Cs2Se [Cmce] by an optimally tuned hybrid (PBE-based, with a spin-orbit correction) → calculated optimally tuned hybrid-functional separation between the lowest direct gap and the fundamental gap 0.07 eV
cubic MgI2 [Fd-3m] by an optimally tuned hybrid (PBE-based, with a spin-orbit correction) → calculated optimally tuned hybrid-functional separation between the lowest direct gap and the fundamental gap 0.00 eV
trigonal BaPa2O6 [P-3m1] by an optimally tuned hybrid (PBE-based, with a spin-orbit correction) → calculated optimally tuned hybrid-functional separation between the lowest direct gap and the fundamental gap 0.14 eV
tetragonal NaInTe2 [I4/mcm] by an optimally tuned hybrid (PBE-based, with a spin-orbit correction) → calculated optimally tuned hybrid-functional separation between the lowest direct gap and the fundamental gap 0.32 eV
LiScSi2O6 clinopyroxene [C2/c] by an optimally tuned hybrid (PBE-based) → calculated optimally tuned hybrid-functional separation between the lowest direct gap and the fundamental gap 0.13 eV, optimally tuned α_SR 35.4 %, WF spread Ω for the orbital used to tune the hybrid 0.90 Å²
monoclinic KCu3Te2 [C2/m] by an optimally tuned hybrid (PBE-based, with a spin-orbit correction) → calculated optimally tuned hybrid-functional separation between the lowest direct gap and the fundamental gap 0.03 eV
tetragonal MgAl2S4 [I-4] by an optimally tuned hybrid (PBE-based) → calculated optimally tuned hybrid-functional separation between the lowest direct gap and the fundamental gap 0.10 eV, optimally tuned α_SR 38.0 %, WF spread Ω for the orbital used to tune the hybrid 1.90 Å²
RbCdBr3 [Pnma] by an optimally tuned hybrid (PBE-based, with a spin-orbit correction) → calculated optimally tuned hybrid-functional separation between the lowest direct gap and the fundamental gap 0.07 eV
cubic Cs2RbLuCl6 [Fm-3m] by an optimally tuned hybrid (PBE-based, with a spin-orbit correction) → calculated optimally tuned hybrid-functional separation between the lowest direct gap and the fundamental gap 0.00 eV
ScTaO4 [I-4m2] by an optimally tuned hybrid (PBE-based, with a spin-orbit correction) → calculated optimally tuned hybrid-functional separation between the lowest direct gap and the fundamental gap 0.20 eV
K2CdSiS4 [I-42m] by an optimally tuned hybrid (PBE-based, with a spin-orbit correction) → calculated optimally tuned hybrid-functional separation between the lowest direct gap and the fundamental gap 0.10 eV
cubic Ba2HfGeO6 [Fm-3m] by an optimally tuned hybrid (PBE-based, with a spin-orbit correction) → calculated optimally tuned hybrid-functional separation between the lowest direct gap and the fundamental gap 0.06 eV
rhombohedral H4Si6CO12 [R-3m] by an optimally tuned hybrid (PBE-based) → calculated optimally tuned hybrid-functional separation between the lowest direct gap and the fundamental gap 0.00 eV, optimally tuned α_SR 39.8 %, WF spread Ω for the orbital used to tune the hybrid 1.14 Å²
orthorhombic Na2SiO3 [Cmc21] by an optimally tuned hybrid (PBE-based) → calculated optimally tuned hybrid-functional separation between the lowest direct gap and the fundamental gap 0.31 eV, optimally tuned α_SR 38.0 %, WF spread Ω for the orbital used to tune the hybrid 1.07 Å²
Y3AlO6 [Cmc21] by an optimally tuned hybrid (PBE-based, with a spin-orbit correction) → calculated optimally tuned hybrid-functional separation between the lowest direct gap and the fundamental gap 0.14 eV
Ca3SiH2 [Pnma] by an optimally tuned hybrid (PBE-based) → calculated optimally tuned hybrid-functional separation between the lowest direct gap and the fundamental gap 0.00 eV, optimally tuned α_SR 16.1 %, WF spread Ω for the orbital used to tune the hybrid 5.64 Å²
trigonal Li2PbF6 [P-31m] by an optimally tuned hybrid (PBE-based, with a spin-orbit correction) → calculated optimally tuned hybrid-functional separation between the lowest direct gap and the fundamental gap 0.27 eV
NaBaAs [P-62m] by an optimally tuned hybrid (PBE-based, with a spin-orbit correction) → calculated optimally tuned hybrid-functional separation between the lowest direct gap and the fundamental gap 0.00 eV
chalcopyrite Ga0.5Al0.5As [I-42d] by an optimally tuned hybrid (PBE-based, with a spin-orbit correction) → calculated optimally tuned hybrid-functional separation between the lowest direct gap and the fundamental gap 0.00 eV
hexagonal RbPF6 [P63/mmc] by an optimally tuned hybrid (PBE-based, with a spin-orbit correction) → calculated optimally tuned hybrid-functional separation between the lowest direct gap and the fundamental gap 0.00 eV
α-Sn2P2O7 [P21/c] by an optimally tuned hybrid (PBE-based, with a spin-orbit correction) → calculated optimally tuned hybrid-functional separation between the lowest direct gap and the fundamental gap 0.08 eV
rhombohedral Ba5Bi2O9Cl2 [R32] by an optimally tuned hybrid (PBE-based, with a spin-orbit correction) → calculated optimally tuned hybrid-functional separation between the lowest direct gap and the fundamental gap 0.03 eV
monoclinic Li2TiN2 [C2/c] by an optimally tuned hybrid (PBE-based) → calculated optimally tuned hybrid-functional separation between the lowest direct gap and the fundamental gap 0.49 eV, optimally tuned α_SR 14.6 %, WF spread Ω for the orbital used to tune the hybrid 1.78 Å²
Ruddlesden–Popper Cs2SnI2Cl2 [I4/mmm] by an optimally tuned hybrid (PBE-based, with a spin-orbit correction) → calculated optimally tuned hybrid-functional separation between the lowest direct gap and the fundamental gap 0.00 eV
orthorhombic Lu3TaO7 [C2221] by an optimally tuned hybrid (PBE-based, with a spin-orbit correction) → calculated optimally tuned hybrid-functional separation between the lowest direct gap and the fundamental gap 0.14 eV
rhombohedral CsCaCl3 [R-3c] by an optimally tuned hybrid (PBE-based, with a spin-orbit correction) → calculated optimally tuned hybrid-functional separation between the lowest direct gap and the fundamental gap 0.00 eV
tetragonal Be3(SO4)2Cl2 [I-4] by an optimally tuned hybrid (PBE-based) → calculated optimally tuned hybrid-functional separation between the lowest direct gap and the fundamental gap 0.07 eV, optimally tuned α_SR 49.8 %, WF spread Ω for the orbital used to tune the hybrid 1.28 Å²
TlBi2O4I [P4/mmm] by an optimally tuned hybrid (PBE-based, with a spin-orbit correction) → calculated optimally tuned hybrid-functional separation between the lowest direct gap and the fundamental gap 0.33 eV
monoclinic SiBPO6 [C2] by an optimally tuned hybrid (PBE-based) → calculated optimally tuned hybrid-functional separation between the lowest direct gap and the fundamental gap 0.16 eV, optimally tuned α_SR 38.9 %, WF spread Ω for the orbital used to tune the hybrid 1.19 Å²
rhombohedral Ca4Mg4Co3H19 [R3] by an optimally tuned hybrid (PBE-based) → calculated optimally tuned hybrid-functional separation between the lowest direct gap and the fundamental gap 0.00 eV, optimally tuned α_SR 12.6 %, WF spread Ω for the orbital used to tune the hybrid 4.22 Å²
TlInSe2 [I-4m2] by an optimally tuned hybrid (PBE-based, with a spin-orbit correction) → calculated optimally tuned hybrid-functional separation between the lowest direct gap and the fundamental gap 0.33 eV
monoclinic InTeBr [P21/c] by an optimally tuned hybrid (PBE-based, with a spin-orbit correction) → calculated optimally tuned hybrid-functional separation between the lowest direct gap and the fundamental gap 0.00 eV